Computed values

DFT (PBE) gives a neutral missing Ge atom (v_Ge) (next to 2 Ge and 2 Si) in Ge1 Si2 Sn1 in Cm (36-atom supercell, referenced to the pure elements) an E_f of 2.59 eV.